Computed values

Compound & Case & Functional & Remark & Result \\
\hline
glassy MgAl$_{2}$O$_{4}$ & one H2 molecule, at one cell's bottleneck, in a ring of 3 Al, 1 Mg and 4 O atoms, centred 1.68 Å from the nearest atom of the undisturbed glass, closest contact H to Al 1.89 Å & r2SCAN+rVV10 & not checked against measurements; a learned potential made the glass & bottleneck energy of the easiest permeation path through the glass, relative to the permeant in vacuum 1.97 eV; diffusion barrier (highest point on the lowest-barrier path through the glass, relative to the lowest-energy site) 1.69 eV; ZPE correction to the activation energy of permeation 0.22 eV \\
amorphous TiSi2O6 & one CO molecule, at one cell's bottleneck, in a ring of 2 Ti, 4 Si and 6 O atoms, centred 1.91 Å from the nearest atom of the undisturbed glass, closest contact O to O 2.55 Å & r2SCAN+rVV10 & not checked against measurements; a learned potential made the glass & bottleneck energy of the easiest permeation path through the glass, relative to the permeant in vacuum 0.92 eV; ZPE correction to the activation energy of permeation 0.06 eV \\